PbTlI3 (space group Cmcm) / r2SCAN+rVV10 / elastic constant (C44) 2.3 GPa / elastic constant (C55) 8.5 GPa / elastic constant (C66) 14.9 GPa